Simulation summary

As measured, As (grey amorphous) has a band gap of 1.2 eV (300 K). arsenic (C2/m, No. 12) was studied in DFT (LDA), where its theoretical band gap equals 0.00 eV. ordered Sn$_{0.4}$Ge$_{0.6}$ (Imma, No. 74) was studied in GFN1-xTB (tight binding) (remark: without LO-TO splitting), where its top optical phonon equals 229 cm-1. Co$_{2}$HfZnZr (Imm2, No. 44) (+0.75% strain applied along the [010] axis) was studied in MACE-MPA-0 (machine-learned potential), where its volume equals 15.7 Å³/atom. ordered OsSi$_{0.75}$Ge$_{0.25}$ (R3, No. 146) was studied in DFT-PBEsol, where its theoretical band gap equals 0.43 eV. Within MACE-MPA-0 (machine-learned potential), RbNa2P (Fm-3m) is found to have a longitudinal speed of sound in a polycrystal of 3.880 km/s, a transverse speed of sound in a polycrystal of 1.975 km/s and an elastic Debye temperature of 225.6 K. Within PBEsol+DMFT, Ca2CrSbO6 (C2/m) is found to have a largest lasting moment of a d shell in the paramagnet of 2.918 μB and a largest instantaneous moment of a d shell of 3.058 μB. CoLaO$_{6}$Po (P312, No. 149) (under biaxial strain of +3% in the (0001) plane) was studied in DFT-PBEsol (remark: doubtful), where its static permittivity equals 21.5. Al$_{3}$As$_{3}$GaSb (Pmm2, No. 25) was studied in DFT-PBEsol, where its bulk modulus equals 66 GPa. Within MACE-MPA-0 (machine-learned potential), Mn3Pb (P63/mmc) (remark: without LO-TO splitting) is found to have a top optical phonon of 159 cm-1. Cu$_{2}$GaInSe$_{2}$Te$_{2}$ (C2, No. 5) was studied in DFT-r2SCAN (remark: without LO-TO splitting), where its top optical phonon equals 211 cm-1. MnPd$_{5}$ (Cmmm, No. 65) was studied in DFT-PBEsol, where its longitudinal speed of sound in a polycrystal equals 4.947 km/s, its transverse speed of sound in a polycrystal equals 2.429 km/s and its elastic Debye temperature equals 333.9 K. Cd$_{2}$Mg$_{2}$SeTe$_{3}$ (Fmm2, No. 42) was studied in DFT-PBEsol (remark: without LO-TO splitting), where its top optical phonon equals 271 cm-1. Within DFT-PBEsol, chromium monocarbide (Cmcm, No. 63) (remark: without LO-TO splitting) is found to have a top optical phonon of 672 cm-1. As$_{3}$GeMg$_{2}$PPb (P1, No. 1) (keeping the Mg$_{2}$SnPbPAs$_{3}$ lattice) was studied in TASK, where its theoretical band gap equals 1.05 eV. Ga$_{2}$LiRu (Fm-3m, No. 225) was studied in DFT-r2SCAN, where its electron-phonon coupling constant λ equals 0.833 and its electrons' mean free path at 300 K equals 4.159 nm. Within DFT-r2SCAN, Ag$_{3}$Bi$_{6}$Ni$_{2}$Pt (R-3, No. 148) is found to have a density of states within about 0.4 eV of the Fermi level of 0.373 states/eV per atom.